First-principles data

When Na2ZnGeO4 (Pc) is calculated with HSE06, the theoretical least direct gap is 4.62 eV.